Calculated properties

amorphous InGaZnO4 of low density (5.53 g/cm³), Ga atom (bonded to 4 O; 3.62 Å from the defect) at interstitial H (charge -1; as H on metal; nearest metals Zn at 1.6 Å, Zn at 1.7 Å, In at 3.2 Å, In at 3.4 Å and Zn at 3.4 Å) by r2SCAN (remark: not checked against measurements; a learned potential made the glass; usually not the lowest form at this charge; without the cell's charged background, about 0.2 eV higher per unit of positive charge; with the core hole its sign may differ) → initial-state chemical shift of the Ga 1s binding energy from its mean in the defect-free film -0.49 eV, change in the atom's initial-state Ga 1s binding energy on introducing the defect -0.33 eV